Simulation summary

WC-type TaC (P$\bar{6}$m2) was studied in PBE, where its lowest zone-center optical phonon frequency (negative if imaginary) equals 490.0 1/cm.

Within PBEsol, zinc-blende GaAs (strained +2.25% in shear between [110] and [001]) is found to have a lowest zone-center optical phonon frequency (negative if imaginary) of 264.6 1/cm.

Within optB88-vdW, TiS2 (P-3m1) is found to have a lowest zone-center optical phonon frequency (negative if imaginary) of 132.0 1/cm.

Ga$_{2}$B$_{2}$N$_{3}$Sb (Amm2) was studied in PET-OMAD-S (machine-learned potential), where its lowest zone-center optical phonon frequency (negative if imaginary) equals -35.14 1/cm.

Within PBEsol, AuInO2 (P63/mmc) is found to have a lowest zone-center optical phonon frequency (negative if imaginary) of 35.71 1/cm.

Within PBE+D3(BJ), SnHfS$_{4}$ (P$\bar{3}$m1) is found to have a lowest zone-center optical phonon frequency (negative if imaginary) of 24.20 1/cm, an average ε$_{∞}$ of 8.255 and an isotropically averaged refractive index n(λ → ∞) of 2.873.

Within PBEsol, InBa$_{2}$SbO$_{6}$ (P4/mmm) is found to have a lowest zone-center optical phonon frequency (negative if imaginary) of 83.81 1/cm.

Within PBEsol, BiLiO$_{2}$ (I4$_{1}$/amd) is found to have a lowest zone-center optical phonon frequency (negative if imaginary) of -183.7 1/cm.